Calculations on orthorhombic La3BSe6 [Cmc21, No. 36] with DFT-HSE06 yield a calculated E_gap of 2.26 eV.
With DFT-HSE06, we obtain for orthorhombic C18H12ClCu2N4O2 [Ama2, No. 40] a calculated E_gap of 2.73 eV.
Calculations on CaCO3-IIIb with DFT-HSE06 yield a calculated E_gap of 7.10 eV.
With DFT-HSE06, we obtain for BaPtBr4 [I-4m2] a calculated E_gap of 2.80 eV.